DFT results

compound, case, theory, remark, result
tetragonal (P42/nmc) Hf0.5Zr0.5O2 with Mg on 3.12% of the cation sites and compensating vacancies on 1.56% of the O sites, "clamped to the polar phase's (001) plane at -2% biaxial strain, in its own lowest orientation, one quasi-random Zr16Hf15MgO63 cell", DFT (r2SCAN), not checked against measurements; the tetragonal cell has distorted in this method, smallest of the three pseudocubic lattice parameters 4.948 Å; middle pseudocubic lattice parameter 5.153 Å; long-axis lattice parameter of the pseudocubic cell 5.229 Å
amorphous MoO3 with 4.1 OH per nm² (a model of molybdenum's native oxide), "H2O adsorbed on a full inhibitor layer of acetylacetone (enol) (bound by Hacac + OH* → C5H7O2* + H2O; 4.1 per nm²), 1.46 nm² cell", r²SCAN+rVV10, "includes a rearrangement of the surface; one patch of a glass that a learned potential made; the inhibitor has turned some surface atoms into loose molecules, and may etch", "adsorption-induced dipole moment per cell, positive if its positive end points away from the surface -0.33 e Å; shift in the adsorption energy due to zero-point vibrations 0.13 eV"
amorphous In-Ga-Zn-O (In:Ga:Zn = 4:2:3), "H atom (neighbours Ga at 1.59 Å (which has 3 O); nearest O at 2.42 and 2.50 Å) at an O vacancy holding two H (charge +2; as one H on metal and a hydroxyl; the missing O was bonded to 2 In and 2 Ga; nearest metals Ga at 1.8 Å, Ga at 2.2 Å, In at 2.4 Å, In at 2.5 Å and Zn at 3.5 Å)", DFT (r2SCAN), "such values missed their lab check, which had only other elements; a learned potential made the glass", C_Q(²H) 0.067 MHz; asymmetry η_Q of the quadrupole coupling tensor 0.05
amorphous In-Ga-Zn-O (In:Ga:Zn = 2:1:2), "O atom (bonded to 2 In and 2 Zn at 1.95 to 2.26 Å), defect-free, quenched sample 1", r²SCAN with semicore states, such values missed their lab check; a learned potential made the glass, ¹⁷O quadrupolar coupling constant C_Q -1.59 MHz
Sb_1 on Ru(0001), -, r²SCAN+rVV10, this method missed its lab check on barriers, lowest hopping diffusion barrier 0.177 eV
the gas-phase dissociative ionization e⁻ + ReO2F → ReOF⁺ + O + 2 e⁻, -, PBE0-D3(BJ)//ωB97X-D3(BJ), not checked against measurements, 0 K thermochemical threshold energy 15.83 eV
gas-phase ion-pair formation e⁻ + TiCpH3 → TiCpH2⁺ (rearranged) + H⁻ + e⁻, -, CCSD(T)//ωB97X-D3(BJ), not checked against measurements; some of this molecule's thresholds have a large triples correction, 0 K thermochemical threshold energy 8.27 eV
wurtzite AlN with Mg on 16.7% of the cation sites and Ti on 16.7% of the cation sites, "(0001) film at 0% biaxial strain, one quasi-random Al32Mg8Ti8N48 cell", r²SCAN+rVV10, not checked against measurements, c-axis longitudinal acoustic velocity with piezoelectric stiffening 9.40 km/s